{"formula": "tetragonal Rh-In-Al compound Rh4InAl3", "sg": "#123", "xc": "PET-OMAD-S (machine-learned potential)", "elastic constant C44 [GPa]": 102.2, "Poisson's ratio (Hill average)": 0.320, "longitudinal speed of sound in a polycrystal [km/s]": 5.638, "transverse speed of sound in a polycrystal [km/s]": 2.902, "elastic Debye temperature [K]": 402.1}